Compound & Space group & Case & Functional & Remark & Result \\
\hline
SiC & P6$_{3}$mc, #186 & P_Si at the Si core of the basal-plane 90° Shockley partial dislocation, 4H polytype, Burgers vector 1/3⟨1-100⟩, line along ⟨11-20⟩, glide plane (0001), core structure: glide set, with the single-period reconstruction, one defect per 12.3 Å of line & DFT-r2SCAN & this method missed its lab check in Si & binding energy to the dislocation (positive if they attract, charge +1) 0.61 eV \\
low-density a-InGaZnO$_{4}$ (ρ = 4.75 g/cm³) & - & O atom (neighbours Zn at 1.99 Å (which has 4 O), In at 2.03 Å (5 O), In at 2.08 Å (5 O)), defect-free, quenched sample 7, 1 eV broadening, energy scale calibrated to ZnO's measured peak & r2SCAN with a full core hole & such values missed their lab check; a learned potential made the glass & onset of the O K-edge absorption (where the cross-section reaches 0.25 Mb) 531.14 eV; centroid of the O K-edge absorption (over 528 to 548 eV) 538.18 eV; peak energy of the O K-edge absorption (1st of 4 peaks) 533.3 eV; peak energy of the O K-edge absorption (2nd of 4 peaks) 535.2 eV; peak energy of the O K-edge absorption (3rd of 4 peaks) 538.7 eV; peak energy of the O K-edge absorption (4th of 4 peaks) 544.4 eV \\
amorphous Ga-Zn oxide (Ga:Zn = 2:1) & - & Zn atom (neighbours O at 1.89, 1.91, 1.92 and 2.05 Å; nearest metal Ga at 2.78 Å), defect-free, quenched sample 5 & LAK ΔSCF on r2SCAN geometries & not checked against measurements; a learned potential made the glass & core-level Zn 2p binding-energy shift (relative to its element's mean in the defect-free film) -0.24 eV \\
reaction Si2H6* + Cl* → SiH3SiH2* + HCl* on Ru/Si-terminated CsCl-type RuSi(110) precovered with 7.2 Cl per nm² & - & 0.97 nm² cell & rev-vdW-DF2 & this method missed its lab check on clean surfaces' barriers; the barrier may be far too high, as the path may not begin at the reactant's lowest pose; the layer rearranges into a higher form than its reference, and a lower one may exist; it binds differently on the clean surface & energy of the transition state less that on the clean surface, both relative to the gas 2.08 eV \\
amorphous In-Ga-Zn-O (In:Ga:Zn = 3:2:1) & - & O atom (bonded to 2 Ga and 1 Zn; 2.89 Å from the defect) at interstitial H (charge -1; as a hydroxyl; nearest metals Ga at 2.5 Å, In at 2.7 Å, In at 2.9 Å, In at 2.9 Å and In at 3.0 Å) & DFT-r2SCAN & such values missed their lab check; a learned potential made the glass; it may ionize in a larger cell; metals trap two of the electrons, and in HSE06 such forms are almost never as stable as charge +1; includes a lasting rearrangement of the glass & quadrupole coupling C_Q of ¹⁷O 5.63 MHz; field-gradient asymmetry η 0.43 \\
the gas-phase reaction Hf(N(CH3)2)3Cp + cyclo[OSiH2OSiH2] → Hf(OSiH2OSiH2(cyclo[CHCHCHCHCH]))(N(CH3)2)3 & - & second reactant: a molecular model of a siloxane ring of two Si; surface modeled: silica & ωB97X-D3(BJ) & - & Hirshfeld charge on the Hf in the product 0.74 e; Hirshfeld charge on the Si at the reaction site in the product 0.40 e \\
bare Ir(111) surface & - & B atom (bonded to 3 C, and to 3 Ir of the surface) of intact adsorbed BMe3, coverage 0.98 per nm² & PBEsol ΔSCF on r2SCAN+rVV10 geometries & not checked against measurements; at best metastable, as a reacted form is lower & core-level B 1s binding-energy shift (relative to B bonded to 3 C in gaseous BMe3, after adding the adsorbate-free surface's work function) -1.19 eV \\
amorphous In-Ga-Zn-O (In:Ga:Zn = 1:2:1) & - & O atom (bonded to 1 In, 2 Ga and 1 Zn; 3.21 Å from the defect) at interstitial H (charge -1; as a hydroxyl; nearest metals Ga at 2.4 Å, Zn at 2.6 Å, In at 3.0 Å, Ga at 3.1 Å and Ga at 3.5 Å) & DFT-r2SCAN & not checked against measurements; a learned potential made the glass; it may ionize in a larger cell; metals trap two of the electrons, and in HSE06 such forms are almost never as stable as charge +1; without the cell's charged background, about 0.2 eV higher per unit of positive charge; with the core hole its sign may differ & initial-state O 1s binding-energy shift (relative to its element's mean in the defect-free film) -0.57 eV; initial-state O 1s binding-energy shift (relative to the same atom without the defect) -0.39 eV \\
oxidative addition reaction Ir(CH$_{2}$CHCH$_{2}$)(CO)$_{2}$ + H$_{2}$O → IrH(CH$_{2}$CHCH$_{2}$)(OH)(CO)$_{2}$ in the gas phase & - & - & PW6B95-D3(BJ)//ωB97X-D3(BJ) & the same calculation in ωB97M-V missed its lab check on transition metals' reaction enthalpies & reaction enthalpy at 298 K 36.4 kJ/mol \\
beryllium in place of an tungsten atom in amorphous W$_{36}$Si$_{14}$N$_{50}$ & - & mean over sites & PBEsol on r2SCAN geometries & not checked against measurements; a learned potential made the glass & substitution energy (against bulk Be and bulk W) -0.79 eV \\
Zr monomer at a close-packed step on Nb(110) & - & - & r2SCAN+rVV10 & this method missed its lab check on barriers; the slab's magnetism may be an artefact & hopping barrier along the step's foot 0.283 eV; barrier for descending the step by a hop, from its upper edge 1.309 eV; barrier for descending the step by exchange, from its upper edge 0.528 eV \\
amorphous In-Ga-Zn-O (In:Ga:Zn = 5:1:6) & - & O atom (bonded to 2 In and 1 Zn at 1.96 to 2.11 Å), defect-free, quenched sample 7 & HSE06 on r2SCAN geometries & such values missed their lab check; a learned potential made the glass; the sign means little, as η is near 1 & quadrupole coupling C_Q of ¹⁷O -5.26 MHz \\